Compound & Symmetry & Case & Theory & Remark & Result \\
\hline
Co4GeSi3 & R3 & - & MACE-MPA-0 (machine-learned potential) & without LO-TO splitting & maximum zone-center phonon frequency (no LO-TO splitting) 404 cm-1 \\
Sn6SiO8 & P6_3mc & - & DFT-PBEsol & doubtful & harmonic mean of the directional hole effective masses 1.383 m0 \\
HfTaSe4 (hafnium tantalum selenide) & - & nanosheet, +1.5% biaxial strain in its plane & PET-OMat-S (machine-learned potential) & - & strain energy per atom 4.295 meV/atom; avg. in-plane σ_2D (tension > 0) 1.169 N/m \\
WMoCSi & P3m1 & - & PET-MAD-S 1.6 (machine-learned potential) & - & B_0 261 GPa \\
LiCd intermetallic & Pm-3m & - & DFT-PBEsol & - & density 5.746 g/cm^3; mean distance to the closest neighbouring atom 2.819 Å; lattice parameter a 3.255 Å; mean Cd-site bond distance (CN = 8) 2.819 Å \\
Cu2GeSTe2 & P3m1 & on the lattice of Sn2GeSTe2 & DFT-PBEsol & - & mean distance to the closest neighbouring atom 2.517 Å; Cu-site bond distance averaged over the first neighbor shell 2.764 Å \\
rock-salt SnP & Fm-3m & - & PET-OMAD-S (machine-learned potential) & - & polycrystalline longitudinal sound velocity 4.781 km/s; transverse sound velocity v_t of the polycrystalline aggregate 2.701 km/s; Debye temperature from elastic wave velocities 324.6 K \\
NaAs (sodium arsenide) & P2_12_12_1 & at 4 GPa & TPSS & - & effective mass of electrons 0.28 m0 \\